Simulation summary

reaction Ta(N(CH3)2)4(NH)* → Ta(N(CH3)2)4N* + H* on N-terminated ε-TaN(10-11) by rev-vdW-DF2 (remark: this method missed its lab check) → activation barrier from the adsorbed reactant 0.69 eV
gaseous Si(OMe)3(O2CH)⁺, doublet, cation of: (formato)trimethoxysilane by ωB97X-D3(BJ) → highest Hirshfeld spin population on one methoxo ligand 0.44, Hirshfeld spin population on the formato ligand 0.53